DFT results

Experimentally, CsMnBr3 (P63/mmc) has a C33 of 39.3 GPa (single crystal, 298 K, ultrasonic phase comparison) and a C44 of 2.9 GPa (single crystal, 298 K, ultrasonic phase comparison). Calculations on CsMnBr3 (P6_3/mmc, no. 194) with r2SCAN0 yield an elastic constant C33 of 41.8 GPa, an elastic constant C44 of 1.9 GPa and an elastic constant C66 of 9.2 GPa.
With DFT-PBE, we obtain for tetragonal CsAuI3 perovskite an energy of formation of -0.73 eV per atom.